Computed values

* threefold-coordinated Si atom with one dangling bond and three Si neighbours, near the interface between SiO2 and Si(001), 0.7 Å into the Si from interface 2, total charge +1, reaction: Si-H → bare Si + H in a nearby bond: r²SCAN (remark: one path at one site in one model; the products have a lower arrangement; the same calculation in HSE06 missed its lab check) energy of the final state relative to the neutral passivated site alone and a hole at the valence edge of Si 1.99 eV